r2SCAN+rVV10 predicts that the etch step (*GeH)(*Si)2Si(OH) + H2O(g) → (*Si)2Si(OH)2 + *GeH2 (H2O breaking the Si-Ge dimer bond) on Si$_{0.5}$Ge$_{0.5}$(100) with Si–Ge heterodimers capped by OH at Si and H at Ge, on alternate sides of the row (one Si whose initial neighbour distances are O 1.66, Si 2.35, Si 2.37, Ge 2.47 Å, in a 1.22 nm² cell) (remark: one random arrangement of the alloy) has a length of the new Si-O bond in the product of 1.65 Å and a length of the new Ge-H bond in the product of 1.53 Å.

r2SCAN+rVV10 gives the reaction O-H* + SiH3(NiPr2) → O-SiH3* + HNiPr2 (first ligand exchange) on hydroxylated cubic bixbyite Y$_{2}$O$_{3}$(111) with 3.1 bridging OH groups per nm² (surface cell area 1.94 nm²) a length of the new Si-O bond in the product of 1.73 Å.

r2SCAN+rVV10 predicts that the reaction O-H* + O-SiH(NMe2)2* → (O)2SiH(NMe2)* + HNMe2 (later ligand exchange; following O-H* + SiH(NMe2)3 → O-SiH(NMe2)2* + HNMe2; the grafted Si is bonded to one O of the surface) on hydroxylated monoclinic HfO2(-111), with 2.3 terminal OH and 2.3 bridging OH per nm² (1.31 nm² cell) (remark: other bonds change too) has a length of the new Si-O bond in the product of 1.65 Å.